Al3Hf8Ge (P422); GGA-PBE; near-Fermi-level density of states (DOS, window half-width ≈ 0.4 eV) 0.821 states/eV per atom